Calculated properties

Fe₂Mn (Fmmm); PET-OMat-S (machine-learned potential); K0 168 GPa
ZnHg₂MgS₄ (Pmm2), arsenic-for-sulfur substitution (As_S) (next to 4 Hg), As doping level: 25%; DFT-PBEsol; cell length a 3.926 Å; lattice constant b 3.932 Å; unit-cell parameter c 12.16 Å; mean dopant–neighbour distance over the 4 closest atoms 2.615 Å; relative change in volume per atom 1.736 %